* Mo in Im-3m, no. 229, kink in a step parallel to the [001] direction on the (110) facet, using the kinked (10 5 -1) surface without reconstruction, kink separation 7.8 Å, terraces of width 6.6 Å: LDA on rescaled PBEsol geometries (remark: the same calculation in r2SCAN+rVV10 missed its lab check; not converged with the slab's thickness or the k-mesh; negative in at least one functional, perhaps from numerical error or the kinks' interaction) kink formation energy Ek 0 meV